Simulation summary

When the etch step *RuF4 + *F → RuF5(g) (the Ru is an adatom, and takes F from the terrace) on Ru(0001) with a terrace F coverage of 4.0 nm⁻² (1.01 nm^2 surface supercell) is calculated with rev-vdW-DF2//r2SCAN+rVV10 (remark: not checked against measurements; its electronic state is in doubt), the energy barrier from the start of the reaction path is 0.46 eV and the E_TS − E_products(ads) is 0.21 eV.
When the reaction PH3(g) → PH2* + H* (dissociative adsorption) at two bonded surface atoms (bare Si and bare Si) on otherwise H-covered Si(110) (1.25 nm² cell) is calculated with r2SCAN+rVV10 (remark: this method missed its lab check on barriers), the energy barrier measured from the adsorbed state is 0.59 eV, the transition state energy with respect to the isolated reactants is -0.53 eV and the barrier for the reverse reaction is 1.92 eV.
When the reaction O-H* + Hf(MeCp)2Me2 → O-Hf(MeCp)Me2* + MeCpH (Hf(MeCp)2Me2 = dimethylbis(methylcyclopentadienyl)hafnium) on methylated amorphous SiO₂ with 2.8 × 10¹⁴ Si-CH₃/cm² and 1.4 × 10¹⁴ OH/cm² (SiOCH model) (simulation cell cross-section 1.45 nm²) is calculated with optB88-vdW//r2SCAN+rVV10 (remark: r2SCAN+rVV10 missed its lab check on barriers; one patch of a glass that a learned potential made; the slab may have a lower form), the reaction barrier from the adsorbed state is 1.21 eV and the TS energy relative to separated reactants is 0.19 eV.
We ran r2SCAN+rVV10 on the reaction MoO2(acac)* + H2 → MoHO(OH)(acac)* on β-Si3N4(0001) with 6.0 OH and 6.0 NH per nm², carrying the product of O-H* + MoO2(acac)2 → O-MoO2(acac)* + Hacac (simulation cell cross-section 1.50 nm²) (remark: not checked against measurements; the slab has a lower form) and found that its reaction barrier from the adsorbed state is 1.51 eV, its TS energy relative to separated reactants is 1.47 eV and its ΔE, separated reactants → adsorbed products is 0.37 eV.
We ran rev-vdW-DF2//r2SCAN+rVV10 on the ligand transfer F* + SiCl2(CH3)2 → Cl* + SiFCl(CH3)2, which hands Cl to a top Zr atom (originally bonded to 6 F) on beta-ZrF₄ (100) (1.54 nm^2 surface supercell) (remark: r2SCAN+rVV10 missed its lab check on barriers) and found that its energy barrier from the adsorbed state is 0.97 eV, its TS energy relative to separated reactants is 0.30 eV, its E_TS − E_products(ads) is 0.91 eV and its effective barrier including desorption, defined as the largest rise from any state to a later state is 0.97 eV.
When the reaction MoO2Cl2 → MoO2Cl* + Cl* at a full inhibitor layer of butanal (bound by butanal → C4H7O* + ½ H2; 5.9 per nm²) on clean (110) surface of molybdenum (simulation cell cross-section 1.54 nm²) is calculated with rev-vdW-DF2//r2SCAN+rVV10 (remark: not checked against measurements; from a constrained structure, not a true saddle; the adsorbed precursor is ionized, so this holds only at about one per cell; the inhibitors move aside, over an unknown barrier), the reaction barrier from the adsorbed state is 1.87 eV.
We ran rev-vdW-DF2//r2SCAN+rVV10 on the reaction O-Hf(NMe2)3* + H2O → O-Hf(NMe2)2(OH)* + HNMe2 (co-reactant's ligand exchange; following O-H* + Hf(NMe2)4 → O-Hf(NMe2)3* + HNMe2; the grafted Hf is bonded to two O and one OH of the surface) on m-ZrO₂(001) surface hydroxylated with 7.5 bridge-bonded OH per nm² (periodic surface cell, 1.07 nm²) (remark: r2SCAN+rVV10 missed its lab check on barriers) and found that its reaction barrier starting from an intermediate, E_act is 0.29 eV, its transition state energy with respect to the isolated reactants is -0.79 eV, its E_a,rev (from an intermediate) is 0.45 eV and its energetic span of the reaction path, desorption included (largest rise from any state to a later one) is 0.94 eV.
We ran rev-vdW-DF2//r2SCAN+rVV10 on the etch step (*Ge)(*GeH)(*Si)SiH + H2O(g) → (*Ge)(*GeH)(*Si)Si(OH) + H2(g) (H2O replacing H) on Si0.5Ge0.5(100)-(2×1), with one H on each dimer atom (at a site where one Si atom starts bonded to H at 1.49, Si at 2.36, Ge at 2.40, Ge at 2.45 Å, 1.22 nm² cell) (remark: r2SCAN+rVV10 missed its lab check on barriers; one random arrangement of the alloy) and found that its energy barrier from the adsorbed state is 1.49 eV, its TS energy relative to separated reactants is 1.28 eV, its E_TS − E_products(ads) is 1.96 eV and its effective barrier including desorption, defined as the largest rise from any state to a later state is 1.49 eV.